First-principles data

According to r2SCAN, the (001) surface of CaIr2Si2 in I4/mmm has an E$_{vac}$ − E$_{F}$ of 2.1 eV.